First-principles data

triclinic K4ZnO3 (P-1) by r²SCAN → heat of formation -1.39 eV atom⁻¹
tetragonal Sc4Mg3In (I4/mmm) by r²SCAN → Sc 3d electron count per atom (filled states) 2.0, Sc 3d-band center vs. E_F (occupied states) -1.03 eV, In 5s electron count per atom (filled states) 1.4, In 5s-band center vs. E_F (occupied states) -5.80 eV, In 5p electron count per atom (filled states) 3.2, In 5p-band center vs. E_F (occupied states) -2.03 eV
triclinic InSe3 (P1) by r2SCAN+rVV10 → avg. Bader vol. (In) 19.2 Å³, avg. Bader vol. (Se) 31.2 Å³
Cr2TiSe4 (C2/m) by r²SCAN → DOS at E_F 0.11 per eV per atom
LaIrCd (Cmcm) by r²SCAN → λ_dip (reflectance) 560 nm, dip reflectance 52 %
monoclinic CaY5Se6 (C2/m) by r²SCAN → average volume per atom 24.1 Å3/atom
Zr3Br4Cl2 (P3m1) by r2SCAN+rVV10 → nearest-neighbour Zr–Cl distance 2.62 Å, nearest-neighbour Zr–Br distance 2.73 Å
monoclinic CsPuVS4 (P21/m) by HSE06 → calculated band gap E_g 1.41 eV
RbZnScF6 (Imma) by r²SCAN → bandgap (r2SCAN, SOC not included) 5.36 eV
orthorhombic ScMgGa4 (Immm) by r²SCAN → shear modulus 45.9 GPa, modulus of elasticity 114 GPa, Poisson ratio (ν) 0.24, calculated density 5.45 g/cc, modulus of hydrostatic compression 72.5 GPa, Ranganathan–Ostoja-Starzewski anisotropy index 0.20
monoclinic La6As2PSe3 (C2/m) by r2SCAN+rVV10 → As 4p-band center vs. E_F (occupied states) -2.57 eV, P 3p electron count per atom (filled states) 3.8, P 3p-band center vs. E_F (occupied states) -2.67 eV, Se 4p electron count per atom (filled states) 4.5, Se 4p-band center vs. E_F (occupied states) -4.18 eV
tetragonal YRuPO (P4/nmm) by r²SCAN (remark: metallic, and in good metals electrons carry most of the heat) → electronic contribution to the thermal conductivity at 300 K (Wiedemann–Franz law) 15 W/m-K, B/G 2.37, longitudinal speed of sound 5.54 km/s, transverse sound velocity 2.88 km/s, average elastic wave velocity v_m 3.22 km/s, Debye characteristic temperature 384 K, κ_min 1.0 W/m-K
rhombohedral barium metastannate (R-3) by r²SCAN → m_e* 0.40 m_0 [expt.: BaSnO3 (Pm-3m): electron mass = 0.4 m_e (film, 298 K, from thermopower versus carrier density, La-doped, thermopower modulation)]
BaCuCrS3 (Cmcm) by r²SCAN → B/G 1.72, longitudinal speed of sound 5.03 km/s, transverse sound velocity 2.88 km/s, average elastic wave velocity v_m 3.20 km/s, Debye characteristic temperature 350 K, κ_min 0.81 W/m-K
orthorhombic Fe4RhAl5 (Pmmm) by r²SCAN → log-log slope of magnetic moment versus volume 1.52, modulus of hydrostatic compression 140 GPa
orthorhombic Tm2Te5 (Cmcm) by r2SCAN+rVV10 → bulk modulus 52 GPa
Sc3Ga3Al2 (Cmcm) by r²SCAN → heat of formation -0.59 eV atom⁻¹
monoclinic Ba2Sn2Bi2As (C2/m) by r2SCAN+rVV10 (remark: elastically unstable) → C46 5.6 GPa
monoclinic Zn5Ga6 (C2/m) by r²SCAN → average QTAIM charge of Zn 0.08 e, average QTAIM charge of Ga -0.07 e
SiO2 (C2/m) by r²SCAN → C46 0.1 GPa
monoclinic Na2PuSbTe4 (P2/m) by r2SCAN+rVV10 → electron effective mass along b 3.6 m_0
rhombohedral Sc4PdAu2Ga (R-3m) by r²SCAN → nearest-neighbour Sc–Pd distance 2.85 Å, nearest-neighbour Sc–Au distance 2.86 Å, nearest-neighbour Sc–Ga distance 2.93 Å
orthorhombic LaPtIn2 (Cmcm) by r²SCAN → orbital-resolved DOS at E_F for La 5d (eV⁻¹ per La atom) 1.05, orbital-resolved DOS at E_F for La 4f (eV⁻¹ per La atom) 0.076, orbital-resolved DOS at E_F for Pt 5d (eV⁻¹ per Pt atom) 0.16, orbital-resolved DOS at E_F for In 5s (eV⁻¹ per In atom) 0.062, orbital-resolved DOS at E_F for In 5p (eV⁻¹ per In atom) 0.52
monoclinic Ti4VZn (C2/m) by r²SCAN → mean V spin magnetic moment including the spin polarization it induces 3.45 μB